Calculated properties

With r2SCAN molecular dynamics, we obtain for one impact of a neutral 25 eV H atom on uncovered Cu(111) substrate (incident along the normal, on a line that passes 0.71 Å from Cu at the top and 1.90 Å from Cu at the top, slab at 0 K) (remark: one trajectory, not a mean; leaves out the loss to the electrons, which may be larger) a minimum over time of the distance from the projectile to the nearest Cu atom of 0.82 angstrom.